Calculated properties

formula & case & method & remark & Fermi-referenced Co 2p3/2 XPS binding energy calibrated to a single measured peak [eV] \\
\hline
pristine CoSi$_{2}$(111) terminated by a complete Si–Co–Si triple layer & surface Co atom (bonded to 7 Si, and to Cl of the adsorbate; 0.5 Å below the adsorbate-free surface's top heavy atom) beside reacted GeCl4 (split into Cl3Ge (on Co and Si) and Cl (on Co and Si)), coverage 0.91 per nm² & r²SCAN ΔSCF on r²SCAN+rVV10 geometries & its lab check passed, but had no case like this; its calibration, in a metal, may not carry over; other products may be lower & 778.31 \\
pristine cobalt (0001) substrate & surface Co atom (bonded to 9 Co, and to F of the adsorbate; 0.1 Å above the adsorbate-free surface's top heavy atom; one of 7 alike) beside reacted SF6 (split into F4S (on Co) and 2 × F (on Co)), coverage 1.19 per nm² & RPBE ΔSCF on r²SCAN+rVV10 geometries & its lab check passed, but had no case like this; its calibration, in a metal, may not carry over; other products may be lower; about the mean of a spin-split line & 778.10 \\